DFT results

Task: estimate the r2SCAN+rVV10 result for the band of the antisymmetric deformation of CH3 bonded to N (mixed with the antisymmetric deformation of CH3 bonded to C; 2 modes per cell) at the reacting site after the step N-Hf(NH2)(NEtMe)2* + NH3 → N-Hf(NH2)2(NEtMe)* + HNEtMe (earlier: Hf(NEtMe)4 binds at N-H and loses NEtMe as HNEtMe, then NH3 replaces the grafted group's NEtMe with NH2, releasing HNEtMe) on β-phase Si₃N₄ (0001) surface with areal densities of 6.0 NH₂/nm² and 6.0 NH/nm² (in-plane cell area of 1.5 nm²) (remark: such values missed their lab check in r2SCAN+rVV10; the product may have lower forms).
Answer: harmonic wavenumber of the band's lowest mode 1467 cm-1 and harmonic wavenumber of the band's highest mode 1495 cm-1

Q: What does RPBE//rev-vdW-DF2 give for the reaction Al(dmap)* → Al* + dmap* on Al/Cu-terminated θ-CuAl2(101) (dmap: 1-dimethylamino-2-propoxide) (remark: this method puts whole depositions too far uphill)?
A: The reaction energy (each species adsorbed separately) is 0.58 eV.

Task: estimate the HSE06 ΔSCF on r2SCAN+rVV10 geometries result for a C atom (bonded to H, C and 2 Co) of intact adsorbed dicobalt hexacarbonyl tert-butylacetylene on clean m-HfO₂(-111) (surface concentration Γ = 0.76 nm⁻²) (remark: its lab check passed, but had no case like this; at best metastable, as a reacted form is lower).
Answer: core-level C 1s binding energy (from the vacuum level of the adsorbate-free surface, calibrated to one measured line) 288.88 eV

Task: estimate the r2SCAN with HSE06 band edges result for a cobalt interstitial defect (Coᵢ) in Ga1 In1 O4 Zn1 (R3m, no. 160) (remark: a lower state may be missing; a further charge may be stable).
Answer: lowest stable charge 0.00 e

Task: estimate the DFT (r2SCAN) result for an O atom (bonded to 1 Ga and 2 Zn; to 2 Ga and 2 Zn without the defect; 3.22 Å from the defect) at an O vacancy holding two H (charge +2; as one H on metal and a hydroxyl; the missing O was bonded to 1 Ga and 2 Zn; nearest metals Ga at 1.7 Å, Zn at 2.1 Å, Zn at 2.1 Å, Zn at 2.9 Å and Zn at 3.8 Å) in a-Ga-Zn-O (cation ratio Ga:Zn = 1:1) (remark: such values missed their lab check; a learned potential made the glass).
Answer: quadrupole coupling C_Q of ¹⁷O 4.03 MHz and field-gradient asymmetry η 0.69

Q: What does optB88-vdW//rev-vdW-DF2 give for the elementary step Si₃H₈* → SiH₃SiHSiH₃* + H* on the Cl-precovered (8.9 per nm²) Si-terminated IrSi(011) surface, axes b < a < c (in-plane cell area 1.57 nm²) (remark: not checked against measurements; the layer rearranges into a higher form than its reference, and a lower one may exist)?
A: The reaction energy (each species adsorbed separately) is -0.41 eV.

Q: What does HSE06-D3(BJ) on r2SCAN+rVV10 geometries give for a bilayer of ZrSSe (S-Zr-Se from the bottom) on HfSe2 sliding from AbC AcB to AbC BaC stacking (sites lettered from the bottom, anions in capitals, strained to a common lattice) (remark: not checked against measurements)?
A: The change in the electrostatic potential step (vacuum above minus below) is -49.1 mV and the switchable 2D polarization (half the magnitude of the change in the vertical dipole per area) is 0.217 pC/m.

Q: What does HSE06-D3(BJ)//r2SCAN+rVV10 give for the reaction Si-H* + Ta(NMe2)5 → Si-NMe2* + TaH(NMe2)4 (ligand's swap with surface hydrogen) on hydrogen-passivated Si(100)-2×1 surface with one H bonded to each dimer Si atom (in-plane supercell area of 1.18 nm²) (remark: not checked against measurements)?
A: The activation barrier (from the adsorbed state) is 1.29 eV, the transition-state energy (relative to the separated reactants) is 0.34 eV, the reverse barrier (from the adsorbed products) is 0.36 eV and the overall barrier (largest rise from any state to a later one, desorption included) is 1.29 eV.